First-principles data

Q: What does DFT-LDA give for Mg3SSeTe (P3m1) (-1% uniaxial strain along [11-20])?
A: The calculated Eg is 1.16 eV.

Task: estimate the GGA-PBE result for monoclinic AlGa5NSb5 (Cm, monoclinic).
Answer: volumetric mass density 5.216 g/cm³, average nearest-neighbor distance ⟨dNN⟩ 2.451 Å, cell parameter a 15.74 Å, cell parameter along the b axis 4.221 Å, length of lattice vector c 9.964 Å and β angle of the conventional unit cell 106.2 deg